Calculated properties

According to rSCAN, tulameenite (FePt2Cu) (remark: not the ground state) has a magnetic moment of 1.04 μB per atom. According to vdW-DF-C09, HfV2O6 (C222) (-3% (100) biaxial strain) has a magnetic moment of 0.22 μB per atom. At the LDA level, PdCrO2 (C2/m) (-3% strain applied along the [010] axis) shows a magnetic moment of 0.00 μB per atom. At the PBE+rVV10L level, CrMoCN (P3m1) (+2% (0001) biaxial strain) shows a magnetic moment of 0.19 μB per atom. According to vdW-DF-cx, fcc nickel has a magnetic moment of 0.61 μB per atom. In the lab, Ni (Fm-3m) shows a saturation moment per atom of 0.604 μB (extrapolated to 0 K). At the PBE level, SrCaVO4 (I4mm) (applied [110]–[001] shear of +4.5%) shows a magnetic moment of 0.12 μB per atom. At the PBE level, Mn2FeCo (P4mm) (-0.75% (110) biaxial strain) shows a magnetic moment of 1.70 μB per atom. At the rev-vdW-DF2 level, WVSeTe3 (P3m1) shows a magnetic moment of 0.14 μB per atom. At the PBEsol level, HfWTi2O8 (C222) shows a magnetic moment of 0.13 μB per atom. At the PBEsol level, FeAgSi2 (Pmn21) (at 6 GPa) shows a magnetic moment of 0.25 μB per atom. According to PBEsol, MnFePtNi5 (P4/mmm) (-1.5% (100) biaxial strain) has a magnetic moment of 1.21 μB per atom. At the AM05 level, BiFeTe3 (Pm-3m) (remark: doubtful) shows a magnetic moment of 0.54 μB per atom. At the PBE+U level, K3FeF6 (Fm-3m) shows a magnetic moment of 0.50 μB per atom. According to r²SCAN, K2TlV3F12 (R-3m) has a magnetic moment of 0.33 μB per atom. According to r2SCAN+rVV10, PdPtNi2 (R-3m) has a magnetic moment of 0.56 μB per atom. According to PBEsol, SrPbRu2O6 (Pmma) (Pmma ordered phase, 67% dissimilar pairs) has a magnetic moment of 0.34 μB per atom. At the PBE level, MnFe2CoB2 (Cmm2) shows a magnetic moment of 0.85 μB per atom. At the PBE+D3(BJ) level, VMoS2Se2 (P3m1) shows a magnetic moment of 0.13 μB per atom. At the LDA level, VSnS4 (P3m1) ((0001) biaxial strain, ε∥ = +1%, ε⊥ = 0) shows a magnetic moment of 0.17 μB per atom. At the LDA level, Mn2NCl (P3m1) shows a magnetic moment of 0.87 μB per atom. According to r2SCAN0, MnSe (Cmc21) has a magnetic moment of 0.00 μB per atom. At the PBE level, Fe2Co2PtNi (P4mm) (-2.4% biaxial strain in the (001) plane) shows a magnetic moment of 1.66 μB per atom. At the MS2 level, Ba2VNbO6 (P4/mmm) (uniaxial [001] strain of +1.5%, laterally clamped) shows a magnetic moment of 0.18 μB per atom. According to PBE, Fe3NiB2 (Fmm2) has a magnetic moment of 1.05 μB per atom.